First-principles data

formula & case & functional & remark & C_Q(¹⁷O) [MHz] \\
\hline
low-density a-InGaZnO$_4$ (ρ = 4.75 g/cm³) & O atom (bonded to 2 In and 1 Zn at 1.97 to 2.15 Å), quenched structure 3, no defects & LAK on r2SCAN geometries & such values missed their lab check; a learned potential made the glass & 5.96 \\